Simulation summary

- the reaction SiCl(CH3)3* → SiCl(CH3)2* + CH3* on Cu(111): RPBE//rev-vdW-DF2 (remark: a lower path, on which other bonds change too, may exist; only an estimate, as no saddle converged; the reactant is unbound in this method, so this means little) transition-state energy relative to the adsorbed reactant 2.08 eV